First-principles data

r2SCAN+U+rVV10 gives FeSn2(BO3)2 (space group C2/m, No. 12) a mean electron mass of 0.47 electron masses. r2SCAN+rVV10 predicts that C8H17NO2 (space group P2_1, No. 4) has an electrons per atom (filled shells, N 2p) of 3.6 and a band centre from the valence band top (filled shells, N 2p) of -6.77 eV. r2SCAN predicts that LaMg14Al (space group Amm2, No. 38) has a reflectance (450 nm) of 84 %, a reflectance (550 nm) of 82 %, a reflectance (633 nm) of 82 % and a reflectance (650 nm) of 82 %. r2SCAN predicts that Y5Zn (space group C2/m, No. 12) has a bulk modulus of 43 GPa. r2SCAN predicts that Ru2ZnGe (space group Fm-3m, No. 225) has a colour CIELAB (L*) of 67, a colour CIELAB (a*) of -6, a colour CIELAB (b*) of -13 and a colour CIELAB (C*) of 14. r2SCAN gives WPd2Cu (space group R3m) a calculated band gap of 0.00 eV. r2SCAN gives NbNiRu2 (space group P4/mmm, No. 123) an electrons per atom (filled shells, Nb 4d) of 4.1, a band centre from the Fermi level (filled shells, Nb 4d) of -3.07 eV, an electrons per atom (filled shells, Ni 3d) of 8.7, a band centre from the Fermi level (filled shells, Ni 3d) of -2.07 eV, an electrons per atom (filled shells, Ru 4d) of 7.3 and a band centre from the Fermi level (filled shells, Ru 4d) of -2.77 eV. r2SCAN gives Mn2Co3IrGa2 (space group P-4m2, No. 115) a net moment of 1.12 μB per atom. r2SCAN predicts that Ba12Au6Al (space group Im-3, No. 204) has a volume of 40.7 Å³ per atom. r2SCAN predicts that Rh2CrGa (space group I4/mmm, No. 139) has an electrons per atom (filled shells, Rh 4d) of 8.3, a band centre from the Fermi level (filled shells, Rh 4d) of -2.90 eV, an electrons per atom (filled shells, Cr 3d) of 4.8, a band centre from the Fermi level (filled shells, Cr 3d) of -2.15 eV, an electrons per atom (filled shells, Ga 4s) of 1.2 and a band centre from the Fermi level (filled shells, Ga 4s) of -7.23 eV. r2SCAN gives Y2RuAl3 (space group P6_3/mmc, No. 194) an energy of formation of -0.67 eV per atom. r2SCAN gives ZrCoZnAl (space group F-43m) a states at the Fermi level of 0.19 per eV per atom. r2SCAN predicts that SrLaPd4In2 (space group P-6m2, No. 187) has a bulk modulus of 64 GPa. r2SCAN predicts that LaMgIr2Ge2 (space group P-3m1, No. 164) has a mean interband ε2 from 800 to 2500 nm of 19. r2SCAN predicts that ussingite (Na2AlSi3O8(OH)) has an electron mass (at 9° from [011]) of 0.50 m_e, an electron mass (at 11° from the normal to the bc plane) of 0.51 m_e and an electron mass (at 16° from [01−1]) of 0.52 m_e. r2SCAN + spin-orbit coupling predicts that Fr4AtBr3 (space group Cmmm) has a valence spin splitting of 0.00 meV, a valence spin splitting coefficient α of 0.00 eV Å, a conduction spin splitting of 0.00 meV and a conduction spin splitting coefficient α of 0.00 eV Å. r2SCAN predicts that Pt5Au3 (space group Cmmm, No. 65) has a bulk modulus of 221 GPa. r2SCAN predicts that Sc2IrGa5 (space group I4/mmm, No. 139) has an energy of formation of -0.57 eV per atom. r2SCAN predicts that Ti5Ru6Al (space group Immm, No. 71) has a resistivity times mean free path along worst axis of 25.7 ×10⁻¹⁶ Ω m². r2SCAN gives Sr3ZrSi2O9 (space group P21/c) a volume of 14.4 Å³ per atom. r2SCAN predicts that SnGeAs2 (space group Ima2, No. 46) has a states at Fermi level with spin-orbit coupling of 0.30 per eV per atom. r2SCAN gives Y4PTeS2 (space group P2/m) a volume of 23.6 Å³ per atom. r2SCAN+rVV10 gives K2SCl4 (space group I4/mmm) a mean electron mass of 0.84 electron masses. HSE06 predicts that MnSe2O5 (space group Pbcn, No. 60) has a sizes of the largest moments within atomic spheres (Mn) of 4.29 μB. r2SCAN gives LaAmZr2O7 (space group Imma, No. 74) a site moments (Am) of 5.39 μB. r2SCAN gives IrCuSn2 (space group P-3m1, No. 164) a states at Fermi level with spin-orbit coupling of 0.44 per eV per atom. r2SCAN+rVV10 predicts that Pd3Te8 (space group R-3) has an elastic constant (C11) of 103 GPa, an elastic constant (C12) of 46.9 GPa, an elastic constant (C13) of 53.2 GPa, an elastic constant (C33) of 126 GPa, an elastic constant (C44) of 34.7 GPa and an elastic constant (C14) of -0.1 GPa. r2SCAN+U shifted to the HSE06 gap predicts that BaSrCeCrO6 (space group P1) has a calculated onset above band gap of 0.63 eV, an onset of direct absorption at 10 per μm of 3.83 eV, a direct absorption at 589 nm of 0.00 per μm and an efficiency of an ideal solar cell 0.5 μm thick by direct absorption of 7.4 %. r2SCAN predicts that Pd9PtCu2 (space group P4/mmm, No. 123) has a Curie temperature of 95 K, a mean field temperature of 131 K, a Curie Weiss temperature of 131 K and a magnon bandwidth of 334 meV. r2SCAN+rVV10 gives C15H17ClN2O (space group P-1, No. 2) a hole mass (along a) of 1.6 m_e and a hole mass (at 19° from [01−1]) of 19 m_e. r2SCAN+rVV10 predicts that Ba2SnAs2 (space group P2_1/c, No. 14) has a bulk over shear modulus of 1.70, a longitudinal sound speed of 3.46 km/s, a transverse sound speed of 1.99 km/s, a mean sound speed of 2.21 km/s, a Debye temperature of 205 K and a minimum lattice thermal conductivity of 0.40 W/(m K). r2SCAN predicts that LaRhCuAl2 (space group P4/nmm, No. 129) has a resistivity times mean free path along worst axis of 22.6 ×10⁻¹⁶ Ω m².